Compound & Space group & Theory & Bulk modulus [GPa] \\
\hline
CaMgAsI & P-3m1 & r2SCAN+rVV10 & 27 \\
Ti20Ga9Sn6 & P63/mcm & r2SCAN & 121 \\
Fe$_2$CoGe & Cmcm, orthorhombic & r2SCAN & 142 \\
Y$_3$Ga$_3$Ir$_2$O$_{12}$ & Ia-3d, cubic & r2SCAN & 181 \\
MgAl$_2$SnN$_4$ & Pc, monoclinic & r2SCAN & 170 \\
KCaLaF$_6$ & Cmcm, orthorhombic & r2SCAN & 70 \\
BiRhO$_3$ & Pnma, orthorhombic & r2SCAN & 194 \\
Mg$_2$GaSbN$_4$ & Pc, monoclinic & r2SCAN+rVV10 & 145 \\
Mo₂RbO₄ & P1̄ & r2SCAN & 97 \\
Cs$_2$AgTaTe$_4$ & Fddd, orthorhombic & r2SCAN & 13 \\
La$_2$AgPd$_5$S$_8$ & Pmmm, orthorhombic & PBEsol & 106 \\
Ca$_2$Cd$_2$As$_2$S & R-3m, rhombohedral & r2SCAN+rVV10 & 59 \\
Ca$_3$FeScSi$_3$O$_{12}$ & Ia-3, cubic & r2SCAN+U & 149 \\
YTh$_2$GeSi$_4$ & Amm2, orthorhombic & r2SCAN & 91 \\
Ba$_3$Lu$_2$O$_5$I$_2$ & I4/mmm, tetragonal & r2SCAN & 33 \\
ZnRhTe & P-3m1, trigonal & r2SCAN+D4 & 75 \\
TbCu2Tl & Fm-3m & PBEsol & 96 \\
Be2GeSiN4 & Pc & r2SCAN & 222 \\
Ca$_3$MnN$_3$ & Cmcm, orthorhombic & r2SCAN & 95 \\
Ni$_5$BeB$_2$ & I4/mcm, tetragonal & r2SCAN & 230 \\
W$_4$SbAs$_2$Se$_8$ & P-1, triclinic & r2SCAN+D4 & 38 \\
Sn$_3$(SO$_4$)$_2$(SeO$_4$)$_4$ & P-1, triclinic & r2SCAN+rVV10 & 38 \\
ordered Hf$_{0.25}$Zr$_{0.75}$O$_2$ & P-1, triclinic & r2SCAN & 193 \\
Al3VO6 & P-1 & r2SCAN+U & 246 \\
ZrNb$_7$In$_{20}$ & Amm2, orthorhombic & r2SCAN & 97 \\
TiTaMo$_2$ & Fm-3m, cubic & r2SCAN & 209 \\
Zr$_2$Si$_2$AsS & P4/nmm, tetragonal & r2SCAN & 132 \\
Zr15Ag2Hg2Sn & P42/m & r2SCAN+rVV10 & 111 \\
RbHg$_4$In$_2$Ga$_3$Se$_6$S$_6$ & P1, triclinic & r2SCAN & 31 \\
RbTi$_2$O$_4$ & P-1, triclinic & r2SCAN & 88 \\
Ni$_6$GaGe & Fm-3m, cubic & r2SCAN & 209 \\
Mg2Be6PoTe7 & P-4m2 & r2SCAN+rVV10 & 53 \\